We ran HSE12 on Ti$_{3}$Mo$_{4}$RuN$_{8}$ [Cm] and found that its N(E) within ~0.4 eV of E$_{F}$ is 0.194 states/eV per atom. We ran DFT-PBEsol on Zn2ScAs2 [P-3m1] and found that its N(E) within ~0.4 eV of E$_{F}$ is 0.410 states/eV per atom. When the Al$_{\mathrm{Si}}$ defect in Ti$_{4}$Si$_{2}$CN [P$\bar{3}$m1] (1 of 8 replaced) is calculated with DFT-PBEsol, the N(E) within ~0.4 eV of E$_{F}$ is 0.404 states/eV per atom. We ran DFT (r2SCAN) on WTlOBr$_{4}$ [C2/m] and found that its N(E) within ~0.4 eV of E$_{F}$ is 0.569 states/eV per atom. We ran DFT (r2SCAN) on the Nb$_{\mathrm{W}}$ defect (next to 8 V and 6 W) in TaV$_{2}$W$_{3}$ [P4/mmm] (1 of 12 replaced) and found that its N(E) within ~0.4 eV of E$_{F}$ is 0.871 states/eV per atom. We ran hybrid DFT (HSE06) on the Sn$_{\mathrm{Ge}}$ defect in A15 Nb$_{3}$Ge (1 of 8 replaced) and found that its N(E) within ~0.4 eV of E$_{F}$ is 0.869 states/eV per atom. When Ba$_{2}$NbSnO$_{6}$ [Fm$\bar{3}$m] is calculated with TASK, the N(E) within ~0.4 eV of E$_{F}$ is 0.178 states/eV per atom. When the neutral O$_{\mathrm{i}}$ defect in Co$_{5}$Se$_{8}$ [I$\bar{4}$m2] (26-site supercell) is calculated with DFT-PBEsol, the N(E) within ~0.4 eV of E$_{F}$ is 0.625 states/eV per atom.